Computed values

compound  space group  case  method  remark  result  measured
Pb2SnI6  #156  point defect Al_Pb (site 2 of 2), substituted fraction x = 1/8  PBE+D3(BJ)  -  calculated largest eigenvalue gap in the neighborhood of the Fermi level 1.169 eV; calculated E_LUMO − E_HOMO 0.123 eV  -
Hf5N5O2  #12  point defect V_N⁰ (site 3 of 3), 36-atom host supercell, chemical potentials taken from the elemental phases  PET-MAD-S 1.6 (machine-learned potential)  -  formation energy E_f 4.67 eV  -
TiCrO4  #31  (100) slab, t_film = 7.3 Å  DFT (PBEsol)  -  electron work function 5.41 eV  -
Ni4AlAs3  P-6m2  Ge substituting for Al, 1 in 4  DFT (PBEsol)  -  lattice constant a 3.603 Å; unit-cell edge length c 9.798 Å; average bond length at the dopant site (6 nearest neighbors) 2.370 Å; relative change in mean atomic volume 0.013 %  -
ordered Al0.5Ga0.5As0.25P0.25Sb0.5  #6  point defect Al_Sb⁰ (site 2 of 2), cell size N_atoms = 32  revPBE  doubtful  total magnetic moment per cell 0.303 μB; maximum site-projected spin moment 0.025 μB  -
ordered PdTe0.5Se0.5  #187  -  DFT (PBE)  -  electronic density of states near the Fermi level (within about 0.4 eV) 0.534 states/eV per atom  -
HfO2 (hafnium(IV) oxide)  #164  point defect F_O, substituted fraction x = 1/18  DFT-LDA  doubtful  total magnetic moment per cell 0.023 μB; maximum site-projected spin moment 0.002 μB  -
β-tin-type indium monoantimonide  -  (100) slab, t_film = 14.9 Å  revPBE  doubtful: it includes the strain energy of another functional's geometry  surface energy γ 0.26 J/m^2  -
NaBiTi2O6 (BNT)  #146  point defect V_Bi⁰, cell size N_atoms = 40  r2SCAN+D3(BJ)  -  total magnetic moment per cell 1 μB; maximum site-projected spin moment 0.198 μB  -
ordered Sb2S1.5Te1.5  #12  (010) slab, t_film = 6.1 Å  DFT-LDA  -  calculated E_gap 0.00 eV  -
YSc2Al2N5  C2/m  neutral Sc vacancy, 30-atom cell, from the pure elements  PET-OMat-S (machine-learned potential)  -  formation energy E_f 8.38 eV  -
C  -  O substituting for C in a sheet, 1 in 32  HSE06 hybrid DFT  -  conduction band minimum below the vacuum level 3.48 eV  -
ordered Sc0.25Al0.75N  #8  point defect Mg_Sc (site 2 of 2), substituted fraction x = 1/4  DFT (PBE)  -  total magnetic moment per cell 0.998 μB; maximum site-projected spin moment 0.172 μB  -
MgTiAgTl  #216  (110) slab, t_film = 4.8 Å  DFT (PBE)  -  surface energy γ 0.73 J/m^2  -
CsAg3Cl4  Pm-3m  -  DFT (PBEsol)  -  E_form -0.55 eV/atom  -
SiO2 (silicon(IV) oxide)  #33  (100) slab, t_film = 10.2 Å  Tersoff (force field)  -  surface energy γ 1.96 J/m^2  SiO2 (amorphous): mean surface energy = 0.27 J/m² (surface enthalpy)